Computed values

With r2SCAN ΔSCF, we obtain for an added Mg atom (bonded to 5 O at 1.92 to 2.38 Å; 3.2 Å into the monoclinic HfO2(010) from the electrode's outer plane) at Mg on Hf's site (3.2 Å into the monoclinic HfO2(010) from the electrode's outer plane) in a stack of TiN(001)/HfO<sub>2</sub>(010)/TiN(001) heterostructure with HfO<sub>2</sub> in the monoclinic phase (remark: atoms' shifts narrowly missed their lab check; one small model of the interface; the stack has a lower, rebuilt form; the oxide's binding energies are probably too high) a Mg 2p XPS peak position in binding energy (E<sub>F</sub> = 0, calibrated to one measured peak) of 50.64 eV. With r2SCAN ΔSCF, we obtain for an added Mg atom (bonded to 4 O at 1.95 to 2.04 Å; 2.9 Å into the monoclinic HfO2(001) from the electrode's outer plane) at Mg on Hf's site (2.9 Å into the monoclinic HfO2(001) from the electrode's outer plane) in a stack of Ti<sub>3</sub>AlC–monoclinic HfO<sub>2</sub>–Ti<sub>3</sub>AlC junction with all three layers (001)-oriented (remark: atoms' shifts narrowly missed their lab check; one small model of the interface; the stack's own moments are left out; the oxide's binding energies are probably too high) a Mg 2p XPS peak position in binding energy (E<sub>F</sub> = 0, calibrated to one measured peak) of 50.80 eV.